Computed values

| compound | symmetry | case | theory | remark | relaxation volume (charge +1, Fermi level at the valence band top) [Å³] | relaxation volume (charge +1, Fermi level at the conduction band bottom) [Å³] |
|---|---|---|---|---|---|---|
| alpha-Al₂O₃ | R3̄c | (C_Al–Zn_Al) defect complex, in its lowest form at each charge | r²SCAN | not checked against measurements | 6.4 | 14.3 |